r2SCAN meta-GGA gives Ba₂Ag₂Ga₃ in C2/m an ε2 at 3 eV excluding the intraband (Drude) term of 9.5 and an ε2 at 5 eV excluding the intraband (Drude) term of 4.6.

r2SCAN meta-GGA predicts that Rh3IrSn4 in Pm has a lightness (L*) of 79, a CIELAB a* of -1, a CIE b* of 6 and a chroma C* of 6.

r²SCAN+rVV10 predicts that TlCaTeBr in R3m has a calculated energy band gap of 2.47 eV.

r2SCAN meta-GGA gives V2RhPt3 in Pmm2 a 3d-projected local density of states at the Fermi level per eV per vanadium atom of 1.06, a 4d-projected local density of states at the Fermi level per eV per rhodium atom of 0.54 and a 5d-projected local density of states at the Fermi level per eV per platinum atom of 0.31.

r2SCAN meta-GGA predicts that Hf₃Cu₄Ga₂ in C2/m has an ε2 at 0.5 eV excluding the intraband (Drude) term of 68, an ε2 at 0.75 eV excluding the intraband (Drude) term of 44, an ε2 at 1 eV excluding the intraband (Drude) term of 43, an ε2 at 1.25 eV excluding the intraband (Drude) term of 27, an ε2 at 1.5 eV excluding the intraband (Drude) term of 21 and an ε2 at 2 eV excluding the intraband (Drude) term of 15.

r²SCAN+rVV10 predicts that Ca5In2Bi6 in Pbam has a zz component of the In electric-field-gradient tensor in its principal axis system of 5.72 ×10²¹ V/m², an indium electric field gradient (EFG) asymmetry parameter of 0.27, an In NQCC (absolute value) of 107 MHz and a highest NQR transition frequency for In of 17.7 MHz.

r2SCAN meta-GGA gives MoMnIrGe in F-43m a Re(ε) at 633 nm of 22 and an imaginary part of the dielectric function at 633 nm of 22.

r²SCAN+SOC gives La₂WO₆ in C2/c a hole-band spin splitting of 0.00 meV, a spin-splitting parameter α of the valence band of 0.00 eV Å, a spin-splitting energy ΔE (CB) of 0.00 meV and a conduction-band spin-splitting constant α of 0.00 eV Å.

r2SCAN meta-GGA gives Mg₂HgF₆ in P-31m a conduction-band effective mass of 0.62 m_0.

r²SCAN+rVV10 predicts that CdBi2 in C2/m has a Cd 4d PDOS per atom integrated over occupied states of 10, an occupied Cd 4d band center relative to the Fermi level of -9.17 eV, a Bi 6s PDOS per atom integrated over occupied states of 1.9, an occupied Bi 6s band center relative to the Fermi level of -10.95 eV, a Bi 6p PDOS per atom integrated over occupied states of 3.4 and an occupied Bi 6p band center relative to the Fermi level of -2.68 eV.

r²SCAN+rVV10 gives IrBrCl2 in Cm a cell volume per atom of 23.9 Å³/atom.

r²SCAN+rVV10 gives CsGaTe₂ in C2/c a me* at 4° from a of 0.32 m_0, an electron effective mass along the b axis of 0.33 m_0 and an effective electron mass at 4° to the ab-plane normal of 2.6 m_0.

r²SCAN shifted to the HSE06 gap predicts that Ca₃C₃Cl₂ in Cmcm has a n(0) of 2.18, an ε∞ of 4.77, an index of refraction at 589 nm of 2.43, a Δn(λ → ∞) of 0.584, a 589 nm birefringence of 0.999 and an E_onset (direct absorption, α = 1/μm) of 2.30 eV.

r²SCAN+rVV10 gives C₂₄H₃₀Cl₄N₄O₂ in P-1 an energy spacing of the two uppermost valence bands of 0.30 eV.

r²SCAN+U gives Ca₂Mn₉O₁₃ in P-1 a N(EF) of 0.11 per eV per atom.

r2SCAN meta-GGA predicts that ZrFe4Rh in F-43m has a lightness (L*) of 82, a CIELAB a* of 1, a CIE b* of 7 and a chroma C* of 7.

r2SCAN meta-GGA predicts that AuZn7 in Fm-3m has a lightness (L*) of 96, a CIELAB a* of -1, a CIE b* of 4 and a chroma C* of 4.

r²SCAN+U+rVV10 gives Cs₃NiCl₅ in P-1 a separation of the two highest valence bands in the VBM spin channel of 0.00 eV.

r2SCAN meta-GGA gives Ca₃AgIn₃Si₂ in P-62m a C11 of 104 GPa, a C12 of 34.2 GPa, a C13 of 31.6 GPa, a C33 of 114 GPa and a C44 of 46.5 GPa.

r²SCAN+rVV10 gives NaIn(IO3)4 in P21/c a K/G of 1.74, a vl of 3.75 km s⁻¹, a S-wave velocity VS of 2.14 km s⁻¹, a mean sound velocity vm of 2.38 km s⁻¹, a Debye temperature of 288 K and a lower limit of lattice thermal conductivity of 0.74 W/m·K.

r²SCAN+rVV10 predicts that Tl₂NpI₄Br₂ in C2/m has a cell volume per atom of 39.0 Å³/atom.

r²SCAN+rVV10 shifted to the HSE06 gap predicts that CsTiPS₅ in P-1 has a calculated absorption onset relative to the band gap of 0.23 eV, an E_onset (direct absorption, α = 10/μm) of 2.62 eV, an α_dir(589 nm) of 0.00 per μm and an ideal PCE at 0.5 μm absorber thickness (direct transitions only) of 14.1 %.

r2SCAN meta-GGA predicts that Ag2Al in Cm has a C44 of 34.8 GPa, a C55 of 41.7 GPa, a C66 of 41.8 GPa, a C15 of -11.5 GPa, a C25 of 3.6 GPa and a C35 of -6.5 GPa.

r2SCAN meta-GGA predicts that Ta₂Nb₄Mo in P-1 has an unscreened Drude plasma energy of 6.78 eV, a lowest of the three principal unscreened plasma energies of 6.65 eV, a lowest plasmon energy of 10.43 eV, a negative of the ratio of the real to the imaginary part of the permittivity at 633 nm of 0.16, a total solar absorptance of an opaque surface of 31 % and a VLT (10 nm film) of 21 %.